Computed values

Compound; System; Functional; Remark; Effective correlation energy U (charge +1) [eV]
oxygen vacancy close to the interface between SiO₂ and the polar faces of 4H-SiC (model 3); 2.7 Å inside the amorphous SiO₂ layer from interface 1, which it forms with the Si face ((0001)) of 4H-SiC, at a site with 2 bonds to Si; HISS; "one site in one model; the same calculation in HSE06 missed its lab check"; -1.03